SiO2(101)-supported Fe_6 (α-cristobalite phase, 2.4 –OSiMe3 and 2.4 –OH per nm² of surface), lowest form found, unreacted with the surface | r²SCAN+rVV10 (remark: this method missed its lab check; may include a change of the surface itself; an atom lies within the surface; includes the cost of raising sunken adatoms to the surface; rests on an intact structure that is metastable against reacting with the surface) | island binding energy per atom with respect to well-separated adatoms (> 0 if bound) 1.89 eV | energy to remove one atom from the cluster as an isolated adatom 2.53 eV
alpha-alumina, complex of a vacant Al site and a substitutional Hf impurity at the Al site (Va_{Al}–Hf_{Al}), charge -1, spin 1/2, about C1 symmetry, nucleus: Al with 6 O at 1.83 to 1.96 Å, 1.87 Å from the atom with the most spin | r²SCAN on HSE06 geometries (remark: the isotropic part lacks core polarization) | isotropic hyperfine parameter a for ²⁷Al -22.8 MHz | ²⁷Al dipolar hyperfine coupling b (A∥ = a_iso + 2b) 1.00 MHz